{"formula": "Si0.5Ge0.5(100)-(2×1), with one F on each dimer atom", "case": "etch step (*Ge)(*Si)GeF2 + HF(g) → (*Si)GeF3 + *GeH (HF breaking the Ge-Ge back bond; once the site has reacted with 1 F2), at the Ge that starts bonded to F at 1.72, F at 1.78, Si at 2.40 and Ge at 2.43 Å, whose 2.43 Å bond breaks, 1.22 nm² cell", "xc": "HSE06-D3(BJ)//r2SCAN+rVV10", "remark": "r2SCAN+rVV10 missed its lab check on barriers; one random arrangement of the alloy", "E(TS) − E(adsorbed reactants) [eV]": 2.12, "transition-state energy relative to the separated reactants [eV]": 1.68, "reverse barrier [eV]": 1.46}